Calculated properties

Crystal	Space group	System	Method	Remark	Result
bare Ir(111)	-	band of the C-H stretch of CH bonded to two C and Co (5 modes per cell) at the reacting site after the step CoCp(CO)2 → Co(C5H5)(CO)* + CO*, 1.0 nm² cell	rev-vdW-DF2	the product may have lower forms	d_avg of the bonds involved in the stretching mode 1.089 Å
TiN(001)/a-HfO2/a-SiO2/TiN(001) with 1.7 nm⁻² of excess O	-	N atom (bonded to 6 Ti at 2.09 to 2.13 Å; 3.5 Å from the defect's centre; 2.1 Å into the electrode from the electrode's outer plane against the amorphous HfO2) at interstitial H (3.2 Å into the electrode from the electrode's outer plane against the amorphous HfO2) in a stack	PBEsol ΔSCF on r2SCAN geometries	atoms' shifts narrowly missed their lab check; one small model of the interface; the stack has a lower, rebuilt form	N 1s BE (vs. EF, calibrated to one measured line) 397.46 eV; EB(N 1s) − mean EB(N 1s, defect-free electrode interior) 0.06 eV; initial-state contribution to the N 1s core-level shift relative to the mean line position inside the electrode without the defect 0.02 eV; contribution of final-state effects to the nitrogen 1s XPS shift from the mean peak position inside the electrode of the defect-free system 0.04 eV
4H-silicon carbide	-	vanadium replacing Si neighboring F replacing C, 4H polytype, charge -1, spin 3/2, on the hexagonal site of Si and the quasi-cubic site of C, about Cs symmetry, nucleus: V with 1 F at 1.97 Å and 3 C at 2.04 to 2.13 Å, part of the defect and with the most spin	DD-PBE0 on HSE06 geometries	-	Voronoi atomic spin population ρ 2.184 electrons
amorphous phase of In-Ga-Zn-O with 1:3:6 cation stoichiometry	-	O atom (bonded to 2 Ga and 1 Zn; 2.85 Å from the defect) at interstitial H (charge -1; as a hydroxyl; nearest metals Zn at 2.4 Å, Ga at 2.4 Å, Zn at 2.5 Å, Zn at 2.6 Å and Ga at 2.6 Å)	DFT-r2SCAN	such values missed their lab check; a learned potential made the glass; metals trap two of the electrons, and in HSE06 such forms are almost never as stable as charge +1; includes a lasting rearrangement of the glass; the sign means little, as η is near 1	¹⁷O NMR quadrupolar coupling parameter C_Q -4.37 MHz; η (EFG) 1
zinc-blende GaP	F-43m	Hf on Ga's site, charge -1, spin 1, about C3v symmetry, nucleus: P with 3 Ga at 2.34 Å and 1 Hf at 2.48 Å, 2.48 Å from the atom with the most spin, mean of 3 alike	r2SCAN on HSE06 geometries	-	Voronoi atomic spin population ρ 0.073 electrons
m-hafnium oxide	-	Sc replacing Hf neighboring N replacing O (Sc_Hf–N_O), charge +1, spin 1/2, on the O site with 3 Hf at a mean 2.08 Å, about C1 symmetry, nucleus: O with 2 Hf at 2.02 to 2.10 Å and 1 Sc at 2.10 Å, 2.63 Å from the atom with the most spin	r2SCAN on HSE06 geometries	-	¹⁷O nuclear quadrupole coupling e²Qq/h 0.28 MHz; Voronoi atomic spin population ρ 0.028 electrons
hexagonal cobalt	P63/mmc	free-standing (0001) nanofilm (thickness 1.19 nm), 6 atomic layers, with 9.6 O atoms/nm² adsorbed in an ordered layer on the top face, 300 K, current along [1-100]	RPBE on rescaled PBEsol geometries	not checked against measurements	ballistic electrical conductance per unit width with a rigid -0.2 eV shift of the Fermi level 13.8 G₀/nm; ballistic electrical conductance per unit width with a rigid -0.1 eV shift of the Fermi level 13.3 G₀/nm; ballistic electrical conductance per unit width with a rigid +0.1 eV shift of the Fermi level 14.3 G₀/nm; ballistic electrical conductance per unit width with a rigid +0.2 eV shift of the Fermi level 15.1 G₀/nm
gas-phase reaction Sn(iPr-amd)2 → Sn(iPr-amd) + iPr-amd	-	iPr-amd: N,N'-diisopropylacetamidinato	a collision-limit estimate on PBE0-D3(BJ)	not checked against measurements	upper limit of log10 k∞ (k∞ in s⁻¹) at 400 °C -0.3
zinc blende indium phosphide	-	Re replacing In (Re_In), net spin 2 μB at charge +2 and 1 μB at charge +1	DFT-r2SCAN	from an extrapolated curve; such barriers missed their lab check, and real ones can be far lower	classical electron-capture energy barrier from the crossing of the configuration-coordinate curves, initial charge +2 1.68 eV
a-GeS2	-	reaction S-S + H2O → S-OH + H-S of one molecule with one S-S bond, at one 2.06 Å bond picked as typical, with the attacked S bonded to 1 S and 1 Ge, and the leaving S to 1 S and 1 Ge at an angle of 102° to the bond	PBE0-D3(BJ) on r2SCAN+rVV10 geometries	not checked against measurements; a learned potential made the glass	ΔE(free molecule + empty glass → pre-reaction complex) -0.26 eV
gas-phase oxygen transfer Ru(CH3)Cp(CO) + N2O → RuO(CH3)Cp(CO) + N2	-	-	PW6B95-D3(BJ)//ωB97X-D3(BJ)	the same calculation in ωB97M-V missed its lab check on activation energies; spin-contaminated; a far lower saddle may exist	enthalpic barrier at 298 K from infinitely separated reactants along the singlet reaction path 52.4 kJ/mol
a P vacancy near the interface of Al2O3 on In-terminated InP(001)	-	7.9 Å into the InP from interface 2, the lower cation-terminated (001) face of InP against Al2O3, at a site bonded to 4 In	DFT-HSE06	one site in one model; this method missed its lab check; includes rebonding	ΔQ between the relaxed geometries of charge states +1 and -1 16.1 amu^½ Å
clean monoclinic WO3(001)	-	reaction MeOH → OMe* + H* (dissociative adsorption), 1.08 nm² cell	transition-state theory on r2SCAN+rVV10	this method missed its lab check on barriers; the saddle may be that of another motion	log10 r (r in s⁻¹ per free site), from the gas phase at 1 Torr and 300 °C 2.6; log10 r (r in s⁻¹ per free site), from the gas phase at 1 Torr and 400 °C 2.3; log10 of the rate coefficient in s⁻¹ for crossing the barrier out of the adsorbed state at 100 °C -1.8; log10 of the rate coefficient in s⁻¹ for crossing the barrier out of the adsorbed state at 200 °C 1.3; log10 of the rate coefficient in s⁻¹ for crossing the barrier out of the adsorbed state at 300 °C 3.3; log10 of the rate coefficient in s⁻¹ for crossing the barrier out of the adsorbed state at 400 °C 4.7
freestanding Al2O3 thin film with (001) surfaces and 5 cation layers derived from the bulk θ structure (C2/m)	-	indexed on a 11.8 × 2.9 × 5.6 Å cell, bare	r2SCAN+rVV10	not checked against measurements; the k-mesh can miss a band edge	electron affinity (E_vac − bulk EC), higher-E_vac face 4.57 eV
orthorhombic molybdenum mononitride	Pnma	gold impurity atoms dissolved, rich limits set by the pure elements or spontaneous vacancies, ignoring other compounds	optB86b-vdW on r2SCAN geometries	the same calculation in r2SCAN missed its lab check; the perfect host can distort, which makes this less sure; this route is in doubt	activation energy for Mo-vacancy-mediated diffusion at equilibrium under Mo-rich conditions, referenced to the most stable site 3.38 eV; Q (V_Mo mechanism, equilibrium, N-rich, from the most stable site) 2.31 eV
gallium nitride	P63mc	ordered alloy formed by replacing 1 out of every 8 Ga atoms with Si, wurtzite structure, neutral Ga7SiN8 cell of symmetry P3m1	DFT-r2SCAN	-	average lattice parameter a referred to the host unit cell 3.177 Å; mean cell parameter c, normalised to the host cell 5.195 Å